## AuPbSb [F-43m]
r²SCAN results
density of states within about 0.2 eV of the Fermi level: 0.255 states/eV per atom
mean Fermi velocity: 6.951 10⁵ m/s

## Ge$_{3}$SnS$_{3}$Te [Amm2]
SCAN results
remark: doubtful: it includes the strain energy of another functional's geometry
energy of formation: -0.16 eV/atom